Formula & System & Theory & Remark & min. E_f over sites (charge state +1) [eV] & Defect formation energy at the lowest-energy site (q = -1, only the hydride counted for q = -1) [eV] \\
\hline
hydrogen interstitial in low-density a-InGaZnO4 with a density of 5.24 g cm⁻³ & mean over samples, E_F = E_c, versus ½H2 & HSE06 & a learned potential made the glass; not checked against measurements & -0.94 & 0.36 \\